[r2SCAN+rVV10] a-SiO2 (4.1 OH/nm²), band of the O-H stretch of hydrogen-bonded OH bonded to Si (the higher in wavenumber of 2 such; one mode per cell) at the reacting site before the step O-H* + O-MoCl4* → (O)2MoCl3* + HCl (earlier: MoCl5 binds at O-H and loses Cl as HCl), 1.5 nm² cell (remark: such values missed their lab check in r2SCAN+rVV10; one small patch, and a learned potential made the glass; rough for a hydrogen-bonded group): anharmonic vibrational frequency in the Morse approximation = 3485 1/cm
[LAK on r2SCAN geometries] amorphous indium zinc oxide with an atomic In:Zn ratio of 1:1, O atom (bonded to 3 In and 2 Zn; to 3 In without the defect; 3.49 Å from the defect) at an O vacancy with one H 4.1 Å away (charge -1; as H on metal; the missing O was bonded to 2 In and 2 Zn; the metals nearest to the vacant site are Zn at 1.6 Å, In at 1.8 Å, In at 2.5 Å, In at 3.1 Å and Zn at 3.3 Å) (remark: such values missed their lab check; a learned potential made the glass; metals trap two of the electrons, and in HSE06 such forms are almost never as stable as charge +1): ¹⁷O quadrupolar coupling constant C_Q = -0.50 MHz
[HSE06 ΔSCF on r2SCAN+rVV10 geometries] amorphous Si2N2O with surface densities of 1.7 NH2, 3.4 OH and 3.4 NH per nm², surface N atom (bonded to 2 Si, and to O of the adsorbate; 2.8 Å below the adsorbate-free surface's top heavy atom) beside adsorbed atomic O, coverage 0.85 per nm² (remark: its lab check passed, but had no case like this; one small patch, and a learned potential made the glass; the surface is metastable, as it has a lower form; a bond of the surface opens): N 1s core-level binding energy (CLBE, from the surface's pre-adsorption vacuum level, aligned to one measured peak) = 403.77 eV, ΔEB(N 1s) relative to the substrate line = 1.51 eV
[rev-vdW-DF2] decomposition of surface-bound MoO2F2 to surface-bound MoO2F and F on Mo(110) with 10.7 coadsorbed Si atoms per nm², 1.12 nm² cell (remark: this method missed its lab check on clean surfaces' barriers; the surface itself rearranges; an adsorbed state may be short-lived; no saddle, as the path falls straight to the products): barrier along the proposed path, relative to the adsorbed reactant = 0.07 eV
[rev-vdW-DF2] the reaction CH2CHCH* → CH2CCH* + H* on Al-terminated Ni2Al3(10-11) (remark: this method missed its lab check): ETS − EIS, with the adsorbed reactant as initial state = 1.18 eV
[transition-state theory on rev-vdW-DF2//r2SCAN+rVV10] hydroxylated α-Al2O3(0001), with 15.3 bridging OH per nm², reaction O-H* + (O)2Ta(NtBu)(NEt2)* → (O)3Ta(NtBu)* + HNEt2 (later ligand exchange; following O-H* + Ta(NtBu)(NEt2)3 → O-Ta(NtBu)(NEt2)2* + HNEt2 and then O-H* + O-Ta(NtBu)(NEt2)2* → (O)2Ta(NtBu)(NEt2)* + HNEt2; the grafted Ta is bonded to two O and one OH of the surface), 1.37 nm² cell (remark: r2SCAN+rVV10 missed its lab check on barriers; the products lie above the transition state): barrier-crossing rate constant at 100 °C expressed as log10(k/s⁻¹) = 11.1, barrier-crossing rate constant at 200 °C expressed as log10(k/s⁻¹) = 11.4, barrier-crossing rate constant at 300 °C expressed as log10(k/s⁻¹) = 11.7, barrier-crossing rate constant at 400 °C expressed as log10(k/s⁻¹) = 11.9
[PBEsol ΔSCF on r2SCAN+rVV10 geometries] Si3N4(0001) (β phase, OH: 6.0 nm⁻², NH: 6.0 nm⁻²), C atom (in C12H33N4Zr; bonded to 2 H, N and C; C-N 1.45 Å, C-C 1.52 Å; one of 3 alike) of reacted Zr(NEtMe)4 (turned into C12H33N4Zr (with H from the slab, on O)), coverage 0.67 per nm² (remark: its lab check passed, but had no case like this; the surface is metastable, as it has a lower form; other products may be lower): C 1s core-level binding energy (CLBE, from the surface's pre-adsorption vacuum level, aligned to one measured peak) = 290.61 eV
[HISS] rutile O2Ti, Mn_{Ti}, net spin 4 μB at charge -1 and 5 μB at charge -2 (remark: depends on the cell's size): generalized coordinate change ΔQ, charge states -1/-2 = 2.15 amu^½ Å, largest atom displacement on changing charge state, -1/-2 = 0.18 Å
[r²SCAN] m-O2Zr, Cd_{Zr}, net spin 1 μB at charge +1 and 0 μB at charge 0 (remark: the same atoms are lower as another defect; such barriers missed their lab check, and real ones can be far lower): classical activation energy for electron capture at charge +1, from the CC diagram = 1.91 eV
[r2SCAN+rVV10] H-covered 4H-SiC(000-1), reaction CH4(g) + H* → CH3* + H2(g) (exchange with a surface group; the two bonds swap partners) at a surface C atom, 0.98 nm² cell: zero-point vibrational energy (ZPVE) correction to the adsorption energy prior to reaction = 0.01 eV, ΔE_ZPE of reaction, separated products minus separated reactants = -0.18 eV
[r2SCAN with half a core hole] amorphous indium gallium zinc oxide with an atomic ratio of In:Ga:Zn = 1:3:6, O atom (neighbours Ga at 1.90 Å (which has 4 O), Zn at 1.99 Å (4 O), Zn at 2.07 Å (4 O), Zn at 2.10 Å (4 O); 2.2 Å from the defect) at an O vacancy (charge +2; the missing O was bonded to 2 Ga and 1 Zn; nearest metals Ga at 2.0 Å, Zn at 2.5 Å, Zn at 3.1 Å, Ga at 3.2 Å and Zn at 3.4 Å), 1 eV broadening, energy scale calibrated to ZnO's measured peak (remark: such values missed their lab check; a learned potential made the glass; includes a lasting rearrangement of the glass): O K-edge absorption onset at a cross section of 0.25 Mb = 532.23 eV, E_centroid (O K-edge XAS, 528–548 eV) = 538.90 eV, position of the 1st of 2 absorption peaks at the O K edge = 535.4 eV, O K-edge NEXAFS peak energy (2nd peak out of 2) = 545.3 eV
[a mean-field microkinetic model on rev-vdW-DF2 (worse than guessing on published processes)] thermal ALD of Rh on Rh(111) from Rh(MeCp)(chd), then H2O2, doses: 10 Pa for 2 s then 100 Pa for 10 s, with 5 s purges, chd: 1,3-cyclohexadiene (remark: this model missed its lab check; the model has no sink for the precursor's carbon, so any that stays limits growth; self-limited growth, with solid C favoured): net number of Rh atoms deposited per unit area per cycle at 200 °C = 3.0 atoms/nm²
[r²SCAN] amorphous indium gallium zinc oxide with an atomic ratio of In:Ga:Zn = 1:3:2, H atom (neighbours Ga at 1.58 Å (which has 4 O), Zn at 2.08 Å (4 O); nearest O at 2.70 and 2.70 Å) at an O vacancy with one H 3.6 Å away (charge -1; as H on metal; the missing O was bonded to 1 Ga and 3 Zn; the metals nearest to the vacant site are Zn at 1.2 Å, Ga at 1.6 Å, Zn at 2.4 Å, Ga at 3.0 Å and Ga at 3.5 Å) (remark: such values missed their lab check, which had only other elements; a learned potential made the glass; metals trap two of the electrons, and in HSE06 such forms are almost never as stable as charge +1): NQCC C_Q for ²H = 0.077 MHz, quadrupolar asymmetry parameter ηQ = 0.09
[PBEsol ΔSCF on r2SCAN+rVV10 geometries] Si(100)-(2×1), with one F on each dimer atom, C atom (in C5H2F6O2; bonded to 3 F and C; C-F 1.33 to 1.36 Å, C-C 1.54 Å) of reacted hexafluoroacetylacetone (enol) (inserted into a surface Si-Si bond), coverage 0.85 per nm² (remark: its lab check passed, but had no case like this; other products may be lower): C 1s core-level binding energy (CLBE, from the surface's pre-adsorption vacuum level, aligned to one measured peak) = 297.55 eV
[harmonic transition-state theory on optB88-vdW//rev-vdW-DF2] reaction Ni(EtCp)2* → Ni(EtCp)* + (EtCp)* on Ni/Si-terminated NiSi(010) (axes b < a < c) (remark: the same calculation in rev-vdW-DF2 missed its lab check on barriers; DFT didn't follow the whole path): log10 of the forward rate constant in s⁻¹ at 200 °C = 0.0, log10 of the forward rate constant in s⁻¹ at 300 °C = 2.3, log10 of the forward rate constant in s⁻¹ at 400 °C = 3.9, log10 of the reverse rate coefficient in s⁻¹ per surface site at 300 °C, for unit coverages of the reacting species = -16.3, log10 of the reactive sticking probability at 300 °C = 0.0
[r²SCAN] amorphous indium gallium oxide with an atomic In:Ga ratio of 1:2, O atom (bonded to 3 Ga; 3.05 Å from the defect) at an O vacancy (charge 0; the missing O was bonded to 1 In and 2 Ga; nearest metals Ga at 1.2 Å, In at 2.2 Å, Ga at 2.6 Å, Ga at 2.8 Å and Ga at 3.5 Å) (remark: not checked against measurements; a learned potential made the glass; with the core hole its sign may differ): O 1s XPS binding energy shift (initial-state approximation) referenced to the mean of all O sites in the defect-free film = 0.77 eV, O 1s binding energy shift without final-state effects, relative to the same atom in the absence of the defect = 0.43 eV